c-sodium tetraselenophosphate by r2SCAN => crystallographic density Dx 3.54 g/cm³, energy relative to the most stable decomposition products -21 meV/atom, cohesive energy 3.00 eV/atom
lanthanum aluminum oxide (La₃AlO₆) (Cmc2₁) by r2SCAN => hydrostatic piezoelectric charge coefficient 2.9 pC/N, lowest eigenvalue of the piezoelectric strain tensor d_3jk (field along polar axis 3) -1.0 pC/N, max. piezoelectric shear coefficient d_shear 4.2 pC/N, largest squared coupling factor of the thickness-shear mode 0.5 %
sodium strontium orthoborate (Pnma) by HSE06 => atomic volume 12.2 A^3/atom
ordered AuGa₀.₅Al₁.₅ (Pn-3m) by r²SCAN, for the best-conducting or the mean polarisation => lowest plasmon energy (best-conducting or mean polarization) 2.11 eV
thallium tantalum sulfide (Tl₄Ta₂S₁₁) (P-1) by r²SCAN+rVV10 => magnetization M 0.00 Bohr magnetons per atom
nickel rhodium hydride (NiRhH₂) (R-3m) by r2SCAN => highest zone-centre vibrational wavenumber excluding the longitudinal-optical (LO) shift 862 cm^-1, lowest optical phonon frequency 66 cm^-1, vibrational frequency of hydrogen moving in phase with its own copies 500 cm^-1
titanium oxydifluoride (P-6m2) by r2SCAN => magnetization M 0.00 Bohr magnetons per atom
Ce2SbON (Cmme) by HSE06 => theoretical band-gap energy 0.33 eV
lithium tungsten oxide (I4₁/amd) by r2SCAN => phonon mean-free-path at a normalised accumulated thermal conductivity of 0.5 at room temperature (Peierls–Boltzmann equation, r²SCAN) 45.1 nm, Γ_4ph/Γ_total of heat-carrying phonons at room temperature (r2SCAN, BTE) 6 %
intermetallic CaAg₂Al₃ (P6/mmm) by r²SCAN, from the optical spectrum => Drude plasma frequency 5.46 eV
LiWO3 (R3c) by PBEsol => magnetization M 0.00 Bohr magnetons per atom
magnesium cobalt molybdenum oxide (Mg₂CoMoO₆) (R3) by r²SCAN+U => theoretical band-gap energy 2.24 eV
NaScAs₂O₇ (C2) by r2SCAN => E_f -2.12 eV/atom
ScSI (Pmmn) by r2SCAN => me* 2.13 m_0
MgZnAl (Amm2) by r2SCAN => α_sol (flat surface) 18 %, plasmonic figure of merit −ε′/ε″ at 300 nm 2.80, optical reflectivity at a wavelength of 300 nm 83 %, light transmittance τv of a layer of thickness 10 nm under daylight illumination 11 %, reflectance contrast between polarisations at 300 nm 3 points, median-to-maximum ratio of the plasma frequencies along the three principal axes 1
Cu2CdTiSe4 (I-42m) by HSE06 with spin-orbit coupling => theoretical band-gap energy 1.48 eV